| compound | space group | system | functional | density of states within about 0.2 eV of the Fermi level [states/eV per atom] | mean Fermi velocity [10⁵ m/s] | melting point [K] | measured |
|---|---|---|---|---|---|---|---|
| palladium (Pd) | Fm3̄m | at 3 GPa | DFT-r2SCAN | 2.038 | 2.976 | 1714 | Pd (Fm-3m) at ambient pressure: melting point = 1552 °C (99.99% purity) |